Computed values

We ran DFT (r2SCAN) on Nb38O40Ta (P1) and found that its compression modulus is 260 GPa.

We ran DFT (r2SCAN) on O4PtZn2 (P2/c) and found that its compression modulus is 174 GPa.